At the r2SCAN+rVV10 level, a ZrSnS3(101) slab in Pnma (outermost layer Sn, subsurface S and S, from the bulk band edges) shows an IP of 5.14 eV.